Simulation summary

low-density a-InGaZnO4 model with ρ = 4.75 g·cm⁻³, Zn atom (neighbours O at 1.96, 1.96 and 2.15 Å; H at 1.73 Å; nearest metal Zn at 2.63 Å; 1.73 Å from the defect) at an O vacancy holding one H (charge +1; as H on metal; the missing O was bonded to 2 In and 1 Ga; nearest metals Ga at 1.9 Å, In at 2.4 Å, In at 2.9 Å, Zn at 3.3 Å and Zn at 4.0 Å) by r²SCAN (remark: such values missed their lab check; a learned potential made the glass) → quadrupole coupling C_Q of ⁶⁷Zn 20.5 MHz, field-gradient asymmetry η 0.76